| Compound | Case | Method | Remark | q_stable at EF = E_VBM of orthorhombic HfO2 [e] | Stable charge state with the Fermi level at the CBM of orthorhombic HfO2 [e] |
|---|---|---|---|---|---|
| O vacancy near the interface of orthorhombic HfO2(100) on amorphous SiO2 | at a depth of 3.0 Å inside the orthorhombic HfO2, measured from interface 1, with 4 Hf nearest neighbours | HISS | one site in one model; shallow levels aren't counted | 2 | -2 |